DFT results

Formula, Space group, System, Functional, 50% thermal conductivity accumulation frequency [cm⁻¹], 90% thermal conductivity accumulation frequency [cm⁻¹]
Dy₄Na₅Si₄O₁₆F, No. 82, at 300 K, DFT (r2SCAN), 51, 209
Cr₄AlAuS₈, No. 216, at 300 K, DFT (r2SCAN), 72, 213
Ba3Si6O12N2, P-3, at 300 K, DFT (r2SCAN), 57, 458
lithium cadmium borate, No. 2, at 600 K, DFT (r2SCAN), 52, 154
ZrLaSbO₆, No. 149, at 300 K, DFT (r2SCAN), 62, 198
SbSiTe₃, No. 148, at 300 K, r2SCAN+rVV10, 28, 76
In₃AsSe₃, No. 8, at 300 K, r2SCAN+rVV10, 36, 72
maricite-type sodium iron phosphate, -, at 300 K, r2SCAN+U, 76, 253
ordered In₀.₅Al₀.₅N, No. 33, at 300 K, DFT (r2SCAN), 68, 116
zinc blende Ge₀.₅Si₀.₅, -, at 300 K, DFT (r2SCAN), 67, 131
Pt₃FeO₈, No. 186, at 300 K, DFT (r2SCAN), 56, 136
NiNb2O6, P321, at 600 K, r2SCAN+U, 64, 212
CuHgInTe3, Cm, at 300 K, r2SCAN+rVV10, 18, 64
MgSrAsF, No. 129, at 300 K, DFT (r2SCAN), 67, 245
RhBiO₃, No. 161, at 300 K, DFT (r2SCAN), 45, 188
CuZn2(PO4)2, P-1, at 300 K, DFT (r2SCAN), 61, 158
Bi₂CaS₄, No. 62, at 300 K, r2SCAN+rVV10, 35, 103
MoO2-type technetium dioxide, -, at 600 K, DFT (r2SCAN), 103, 243
TaS₄, No. 15, at 600 K, r2SCAN+rVV10, 37, 103
NiHfGe, No. 216, at 300 K, DFT (r2SCAN), 61, 113
MnTaO4, P-1, at 600 K, r2SCAN+U, 69, 303
CdHgMg₂S₄, No. 121, at 300 K, DFT (r2SCAN), 59, 148
VFeAsO₆, No. 102, at 600 K, r2SCAN+U, 101, 274
MgSnB₂O₆, No. 148, at 600 K, DFT (r2SCAN), 99, 282
Sn₇Ti₃O₂₀, No. 65, at 600 K, DFT (r2SCAN), 88, 202
Ba2CaTe3, P-3m1, at 600 K, r2SCAN+rVV10, 46, 87
GaTi₂N, No. 194, at 600 K, DFT (r2SCAN), 104, 255
PbFCl-type calcium hydride chloride, No. 129, at 600 K, DFT (r2SCAN), 117, 193
AlReGe, No. 107, at 300 K, DFT (r2SCAN), 105, 155
1T'-molybdenum ditelluride, -, at 300 K, r2SCAN+rVV10, 44, 88
Al₂MnSeS₃, No. 1, at 300 K, DFT (r2SCAN), 46, 90
CrBeCsSe₃, No. 63, at 600 K, r2SCAN+rVV10, 60, 150